- KNiCl3 (Imma): r2SCAN+U lead of the best altermagnetic order over the best other 29.4 meV per magnetic atom
- FeGa2 (I-42d): r2SCAN lead of the best altermagnetic order over the best other 153.9 meV per magnetic atom, mean altermagnetic splitting 0.037 eV, largest altermagnetic splitting 0.23 eV
- Mn2SnS4 (Cmmm): r2SCAN lead of the best altermagnetic order over the best other 0.6 meV per magnetic atom, mean altermagnetic splitting 0.079 eV, largest altermagnetic splitting 0.33 eV
- KCoO2 (I-42d): r2SCAN+U lead of the best altermagnetic order over the best other 62.0 meV per magnetic atom, mean altermagnetic splitting 0.012 eV, largest altermagnetic splitting 0.14 eV
- Ti4Fe2SiP2 (Amm2): PBE lead of the best altermagnetic order over the best other 7.1 meV per magnetic atom, mean altermagnetic splitting 0.048 eV, largest altermagnetic splitting 0.26 eV, spin polarisation of a current along its best direction 5 %
- Fe3GaF12 (R-3c): PBEsol lead of the best altermagnetic order over the best other 57.8 meV per magnetic atom, mean altermagnetic splitting 0.001 eV, largest altermagnetic splitting 0.01 eV
- MgMn2(BO3)2 (P21212): r2SCAN lead of the best altermagnetic order over the best other 0.7 meV per magnetic atom, mean altermagnetic splitting 0.063 eV, largest altermagnetic splitting 0.29 eV
- RbMn2Zn2As3 (P4mm): r2SCAN+rVV10 lead of the best altermagnetic order over the best other -0.1 meV per magnetic atom, mean altermagnetic splitting 0.206 eV, largest altermagnetic splitting 0.91 eV